r²SCAN+rVV10 predicts that ZrCl4 in P21/c has a lowest optical phonon frequency of 31 cm-1 and a highest Γ-point phonon frequency including LO–TO splitting of 435 cm-1.